[DD-RSH-CAM] ordered Ga0.5Al0.5P [R3m, no. 160], V_P, 3a (0, 0, 0.62) (remark: further charges may be stable): transition level (+3/+1) above Ev = 0.40 eV, transition level (+3/+1) below Ec = 1.97 eV, transition level (+1/-1) above Ev = 1.33 eV, transition level (+1/-1) below Ec = 1.04 eV, double acceptor level (-1/-2) above Ev = 2.35 eV, double acceptor level (-1/-2) below Ec = 0.02 eV